## bilayer of WSSe (Se-W-S from the bottom) on WSSe (S-W-Se from the bottom) sliding from AbA BcB to AbA CaC stacking, 2 GPa out-of-plane compression, bottom-to-top site notation, anions capitalized
LDA results
remark: not checked against measurements
a (constrained to the monolayer lattice constant a_ML): 3.191 angstrom
change in the electrostatic potential jump, upper minus lower vacuum: 149.7 mV
switchable 2D sheet polarization (half the size of the change in dipole per area normal to the plane): 0.663 pC/m
interlayer slip barrier: 30.05 meV per unit cell
activation energy per unit area for layer sliding: 3.408 meV/Å^2
critical shear stress for interlayer sliding: 938 MPa

## bilayer of PtSSe (Se-Pt-S from the bottom) on H-MoTe2 sliding from AbA BcA to AbA CaB stacking, stacking sequence read from the bottom up, capital letters denote anions, lattice-matched by strain
optB86b-vdW results
remark: not checked against measurements
a: 3.569 angstrom
change in the electrostatic potential jump, upper minus lower vacuum: 148.5 mV
switchable 2D sheet polarization (half the size of the change in dipole per area normal to the plane): 0.657 pC/m

## 1L AgAlP2Se6 (CuInP2S6 prototype), relaxed from a polar start, dipole up
PBEsol results
remark: not checked against measurements; it has no polar well
a: 6.299 angstrom
thickness between the outermost atomic planes: 3.40 angstrom
electrostatic potential difference (top vacuum minus bottom vacuum): 0.000 V

## parallel bilayer of GeI2 sliding from AbC AbC to AbC BcA stacking, stacking listed bottom to top, anions in uppercase
LDA results
remark: not checked against measurements
a (constrained to the monolayer lattice constant a_ML): 4.137 angstrom
sliding barrier out of AbC AbC stacking: 21.49 meV per unit cell
areal sliding energy barrier out of AbC AbC stacking: 1.450 meV/Å^2
interlayer sliding barrier out of the AbC BcA stacking: 12.43 meV per unit cell
τ_max for interlayer sliding out of AbC AbC stacking: 294 MPa

## bilayer of SnSSe (S-Sn-Se from the bottom) on SnSSe (Se-Sn-S from the bottom) sliding from AcB CaB to AcB AbC stacking, stacking listed bottom to top, anions in uppercase
LDA results
remark: not checked against measurements
a (constrained to the monolayer lattice constant a_ML): 3.696 angstrom
change in the electrostatic potential jump, upper minus lower vacuum: 99.1 mV
switchable 2D sheet polarization (half the size of the change in dipole per area normal to the plane): 0.439 pC/m
interlayer slip barrier: 26.77 meV per unit cell
activation energy per unit area for layer sliding: 2.263 meV/Å^2
critical shear stress for interlayer sliding: 544 MPa

## SnSSe on PtSe2 with the Se plane at the interface (Se-Sn-S upward), sliding from AbC AcB to AbC BaC stacking, stacking sequence read from the bottom up, capital letters denote anions, lattice-matched by strain
r²SCAN+rVV10 results
remark: not checked against measurements
a: 3.711 angstrom
PtSe2 layer strain (biaxial): 0.63 %
in-plane biaxial strain of the SnSSe (Se-Sn-S, bottom to top) layer: -0.69 %
unsigned potential step across a free-standing SnSSe layer on this lattice: 0.303 V
change in the electrostatic potential jump, upper minus lower vacuum: -160.1 mV
switchable 2D sheet polarization (half the size of the change in dipole per area normal to the plane): 0.709 pC/m

## an antiparallel bilayer of GaSe-type AlSe on PtSe2 sliding from AbC AccA to AbC BaaB stacking, sites lettered from the bottom, anions in capitals, strained to a common lattice
optB86b-vdW results
remark: not checked against measurements
a: 3.730 angstrom
change in the electrostatic potential jump, upper minus lower vacuum: -85.9 mV
switchable 2D sheet polarization (half the size of the change in dipole per area normal to the plane): 0.380 pC/m

## a 6-layer stack of MoS2 in AbA BcB AbA CaC AbA BcB stacking, sites lettered from the bottom, anions in capitals
rev-vdW-DF2 results
remark: not checked against measurements
a (constrained to the monolayer lattice constant a_ML): 3.163 angstrom
potential step ΔV (upper minus lower vacuum): -63.3 mV
OOP 2D polarization (positive when pointing up): -0.560 pC/m

## antiparallel bilayer of CdI2-type ZnCl2 on GaS sliding from AbbA BaC to AbbA CbA stacking, stacking sequence read from the bottom up, capital letters denote anions, lattice-matched by strain
optB86b-vdW results
remark: not checked against measurements
a: 3.573 angstrom
change in the electrostatic potential jump, upper minus lower vacuum: 12.1 mV
switchable 2D sheet polarization (half the size of the change in dipole per area normal to the plane): 0.054 pC/m
peak interlayer shear stress (out of AbbA CbA stacking): 257 MPa

## parallel bilayer of H-WTe2 on SnS2 sliding from AbC AbA to AbC BcB stacking, stacking sequence read from the bottom up, capital letters denote anions, lattice-matched by strain
rev-vdW-DF2 results
remark: not checked against measurements
a: 3.596 angstrom

## single quintuple layer of In2SSe2 in the α-In2Se3 type with S-In-Se-In-Se atomic sheets from the bottom, relaxed from polar initial positions, fourfold metal on the lower side, sixfold on the upper
LDA results
remark: not checked against measurements; another form is lower than the polar one
a: 3.925 angstrom
thickness between the outermost atomic planes: 6.60 angstrom
middle-anion height above the mean metal plane: 0.416 angstrom
OOP 2D polarization (positive when pointing up): -10.08 pC/m
electrostatic potential difference (top vacuum minus bottom vacuum): -1.139 V

## ZrSSe/SnS2 heterobilayer (ZrSSe on top, ordered Se-Zr-S from the bottom) under interlayer sliding from AbC AbC to AbC BcA stacking, stacking sequence read from the bottom up, capital letters denote anions, lattice-matched by strain
r²SCAN+rVV10 results
remark: not checked against measurements
a: 3.692 angstrom
SnS2 layer strain (biaxial): 1.02 %
in-plane biaxial strain of the ZrSSe (Se-Zr-S, bottom to top) layer: -1.09 %
unsigned potential step across a free-standing ZrSSe layer on this lattice: 0.051 V
change in the electrostatic potential jump, upper minus lower vacuum: 48.6 mV
switchable 2D sheet polarization (half the size of the change in dipole per area normal to the plane): 0.215 pC/m